Calculated properties

orthorhombic VOF(001) surface (space group Pnma), 10.3 Å thick film
functional: HSE06 hybrid DFT
total magnetic moment per atom: 0.7 μB/atom

LiNbO3-type ZnGeO3, iron incorporated on the zinc sublattice (Fe_{Zn}), sublattice concentration 1/8
functional: HSE06 hybrid DFT
calculated energy separation between the highest filled and lowest empty states: 1.206 eV
net spin magnetisation per cell: 4 μ_B
maximum atom-resolved spin moment: 3.655 μ_B

wolframite-type MgMoO4 (space group P2/c), indium incorporated on the magnesium sublattice (In_{Mg}), sublattice concentration 1/4
functional: r2SCAN meta-GGA
net spin magnetisation per cell: 1 μ_B
maximum atom-resolved spin moment: 0.545 μ_B

FeCoGa (space group I4mm), (100) surface, 4.3 Å film
functional: HSE06 hybrid DFT
near-Fermi-level density of states (DOS, window half-width ≈ 0.2 eV): 0.228 states/eV per atom
spin polarization near EF: -20.79 %
maximum atom-resolved spin moment: 3.290 μ_B

tetragonal Y6In3O2 (space group I4/mmm)
functional: DFT (PBEsol)
formation energy: -1.4 eV/atom

AgC4N3 (space group Ima2), As substituting for C (site 3 of 3), 1 in 32
functional: HSE06+D3(BJ)
remark: doubtful
calculated max. energy gap near EF: 1.585 eV

Sr3Zn2Sn4 (space group C2/m)
functional: HISS
near-Fermi-level density of states (DOS, window half-width ≈ 0.2 eV): 0.169 states/eV per atom

Bi3SbS8 (space group Cm)
functional: r2SCAN+D3(BJ)
cell volume per atom: 24 Å3/atom

tetragonal BaPtIn3(100) surface (space group P4/nmm), 7.2 Å thick film
functional: DFT (PBEsol)
surface energy: 0.8 J/m²

tetragonal Hf3TaMn4 (space group P4/mmm), bismuth incorporated on the tantalum sublattice (Bi_{Ta}), sublattice concentration 1/4
functional: r2SCAN meta-GGA
spin polarization near EF: -71.18 %
maximum atom-resolved spin moment: 1.142 μ_B

monoclinic In2BiSe3S (space group C2/m)
functional: SevenNet-0 (machine-learned potential)
θD from elastic constants: 131.6 K

tetragonal Mg2Rh5NiB2 (space group P4/mbm), neutral missing nickel atom (v_{Ni}), 40-atom host supercell, chemical potentials taken from the elemental phases
functional: DFT-LDA
remark: doubtful: it includes the strain energy of another functional's geometry
formation energy E_f: 1.5 eV

Ga3AlSeTe5 (space group Cm), (010) surface, 8.3 Å film
functional: HISS
calculated band-gap energy: 2.4 eV

tetragonal YAu2 (space group I4/mmm), zinc incorporated on the gold sublattice (Zn_{Au}), sublattice concentration 1/18
functional: HSE06 hybrid DFT
ΔE_sub: 0.8 eV

rhombohedral Ru2CoNi2Al3(11-20) surface (space group R3m), 4.1 Å thick film
functional: BLYP
total magnetic moment per atom: 0.4 μB/atom

tetragonal ErPdAsP(100) surface (space group P4/nmm), 3.9 Å thick film
functional: GAM
spin polarization near EF: -88.23 %
maximum atom-resolved spin moment: 2.224 μ_B

zircon ScVO4, carbon incorporated on the oxygen sublattice (C_{O}), sublattice concentration 1/24
functional: PBEsol+DMFT
max. long-lived d moment (PM state): 0.355 μ_B
max. d-shell μ_inst: 1.547 μ_B

Ge2As2Te5 (space group P-3m1)
functional: rev-vdW-DF2
calculated max. energy gap near EF: 0.250 eV
calculated energy separation between the highest filled and lowest empty states: 0.250 eV

orthorhombic Mg4La2PtCu(010) surface (space group Amm2), 4.3 Å thick film
functional: HSE06 hybrid DFT
remark: doubtful: it includes the strain energy of another functional's geometry
surface energy: 0.9 J/m²

tetragonal TiTa2Ru4Al(110) surface (space group P4/mmm), 10.9 Å thick film
functional: r2SCAN meta-GGA
calculated band-gap energy: 0.0 eV

orthorhombic Au7AgIn6Sn2 (space group Pmm2), neutral indium interstitial (In_{i}), 32-atom host supercell, chemical potentials taken from the elemental phases
functional: PET-OMat-S (machine-learned potential)
formation energy E_f: 1.3 eV

orthorhombic NiCuAl(001) surface (space group Cmcm), 9.5 Å thick film
functional: DFT-LDA
remark: doubtful: it includes the strain energy of another functional's geometry
surface energy: 2.2 J/m²

monoclinic KIn5S8 (space group C2/m), neutral missing indium atom (v_{In}) (site 1 of 3), 28-atom supercell
functional: DFT (PBEsol)
average outward relaxation of the first-neighbor shell around the defect: 0.243 Å
largest displacement magnitude among host-lattice atoms: 1.008 Å

orthorhombic Zr3C2 (space group Immm)
functional: HSE06 hybrid DFT
near-Fermi-level density of states (DOS, window half-width ≈ 0.4 eV): 0.354 states/eV per atom

cubic Y2IrNi(110) surface (space group Fm-3m), 9.5 Å thick film
functional: BLYP
remark: doubtful: it includes the strain energy of another functional's geometry
surface energy: 1.0 J/m²

trigonal Sn2GeS3Se3 (space group P3m1), arsenic incorporated on the sulfur sublattice (As_{S}) (site 2 of 3), sublattice concentration 1/12
functional: r2SCAN+D3(BJ)
lattice constant a: 3.686 Å
c-axis length: 18.27 Å
⟨d⟩ from the doped site to its 3 NNs: 2.437 Å
relative change in volume per atom: 1.210 %

rhombohedral Nb3W3Ga2 (space group R32)
functional: SevenNet-l3i5 (machine-learned potential)
cell volume per atom: 17 Å3/atom

orthorhombic HfTi5NbN7 (space group Imm2)
functional: DFT (PBEsol)
K0: 298 GPa

tetragonal CaMgIn (space group I4/mmm), neutral oxygen interstitial (O_{i}), 30-atom supercell
functional: mTASK
near-Fermi-level density of states (DOS, window half-width ≈ 0.4 eV): 0.515 states/eV per atom

Ti2Nb3N5 (space group I4/mmm), (110) surface, 8.6 Å film
functional: DFT (PBEsol)
WF: 3.0 eV

ZrS (space group P4/nmm), Au substituting for Zr, 1 in 16
functional: r2SCAN meta-GGA
near-Fermi-level density of states (DOS, window half-width ≈ 0.4 eV): 0.519 states/eV per atom

tetragonal HfZr3O8 (space group I-42m)
functional: DFT (PBEsol)
cell volume per atom: 11 Å3/atom